Simulation summary

- CrAlO3 in R3c, no. 161, temperature: 600, mass of: Al, mass: 52.0: Boltzmann equation in r2SCAN+U, with Al's mass set to 52 average frequency-normalised phonon broadening at 600 K from Boltzmann transport in r2SCAN+U with a modified mass for one element 1.86 %, off-diagonal fraction of the phonon thermal conductivity at 600 K in an r2SCAN+U BTE calculation with the mass of one atomic species changed 4.44 %, τ_4ph⁻¹/τ_tot⁻¹ of heat-carrying modes (600 K, BTE, r²SCAN+U, modified mass for one element) 5.7 %, Λ_50 at 600 K (phonon BTE, r2SCAN+U, mass of one element changed) 28.9 nm
- spinel Cr2MgO4, temperature: 600, mass of: Mg, mass: 200.0: Boltzmann equation in r2SCAN+U, with Mg's mass set to 200 average frequency-normalised phonon broadening at 600 K from Boltzmann transport in r2SCAN+U with a modified mass for one element 1.21 %, off-diagonal fraction of the phonon thermal conductivity at 600 K in an r2SCAN+U BTE calculation with the mass of one atomic species changed 4.56 %, τ_4ph⁻¹/τ_tot⁻¹ of heat-carrying modes (600 K, BTE, r²SCAN+U, modified mass for one element) 7.4 %, Λ_50 at 600 K (phonon BTE, r2SCAN+U, mass of one element changed) 62.7 nm